Simulation summary

Calculations on Ba3Se2Te (space group P-3m1, no. 164) with PET-OMAD-S (machine-learned potential) yield a bulk modulus B0 of 35 GPa.
With DFT (PBEsol), we obtain for Ga2AlAs3 (space group P31m) a bulk modulus B0 of 70 GPa.
With DFT (PBEsol), we obtain for ScGaN2 (space group P-3m1) a bulk modulus B0 of 217 GPa.
With PET-OMAD-S (machine-learned potential), we obtain for In2Ga4AsP3Bi2 (space group C2, no. 5) a bulk modulus B0 of 56 GPa.
With HSE06 hybrid DFT, we obtain for Ba2Pb2P2O (space group I4/mmm, no. 139) a bulk modulus B0 of 50 GPa.
Calculations on PdAlSn (space group F-43m, no. 216) with HSE06 hybrid DFT yield a bulk modulus B0 of 107 GPa.
Calculations on CsKPdI4 (space group Pmmm) with DFT (PBEsol) yield a bulk modulus B0 of 9 GPa.
With PET-OMAD-S (machine-learned potential), we obtain for Mg2CdZnO4 (space group R3m, no. 160) a bulk modulus B0 of 154 GPa.
With DFT (PBEsol), we obtain for Cs5Rb3Te4 (space group Pm) a bulk modulus B0 of 11 GPa.
Calculations on GeSbSe3 (space group R-3, no. 148) with MACE-MPA-0+D3(BJ) (machine-learned potential) yield a bulk modulus B0 of 21 GPa.
Calculations on CdSn4S5 (space group I4, no. 79) with DFT (PBEsol) yield a bulk modulus B0 of 56 GPa.
Calculations on Y2NS (space group P63/mmc, no. 194) with DFT (PBEsol) yield a bulk modulus B0 of 129 GPa.
Calculations on Sr6Mg3ZnCu2 (space group Cmmm) with DFT (PBEsol) yield a bulk modulus B0 of 26 GPa.
With DFT (PBEsol), we obtain for TaNbN (space group P4/nmm) a bulk modulus B0 of 276 GPa.
Calculations on BaCdIn3 (space group I4mm, no. 107) with PET-OMAD-S (machine-learned potential) yield a bulk modulus B0 of 39 GPa.
Calculations on Pb4SSeTe2 (space group R-3m) with DFT-LDA yield a bulk modulus B0 of 55 GPa.